Simulation summary

* rock-salt scandium monosulfide(110) surface (space group Fm3̄m, no. 225), 3.6 Å film: optB86b-vdW (remark: doubtful: it includes the strain energy of another functional's geometry) surface energy 1.26 J/m²
* TiBrCl(100) surface (space group P4/nmm, no. 129), 6.9 Å film: DFT-LDA electron affinity 3.73 eV
* Cs₂PbGeBr₆ (space group I4/m, no. 87): WC (remark: doubtful: it includes the strain energy of another functional's geometry) energy of mixing from CsPbBr3 and CsGeBr3 in the I4/mcm structure 5.938 meV/atom
* HfSiO4 (space group I41/amd), (110) surface, 7.0 Å film: DFT (PBE) ionization potential 7.82 eV
* Zr8CN7 (space group P-1), neutral Zr vacancy (site 4 of 4), 32-atom cell, from the pure elements: PET-MAD-S 1.6 (machine-learned potential) defect formation energy 3.09 eV
* KNa5Au2O2 (space group I4/mmm): MACE-MPA-0 (machine-learned potential) bulk modulus 33 GPa
* Ta₂MoSi₆(001) surface (space group C222, no. 21), 6.5 Å film: DFT (PBE) (remark: doubtful: it includes the strain energy of another functional's geometry) surface energy 2.32 J/m²
* ordered ScGa₀.₅Al₀.₅O₃ (space group R3, no. 146): DFT (PBEsol) (remark: doubtful) hole mass (harmonic mean over directions) 1.146 m_e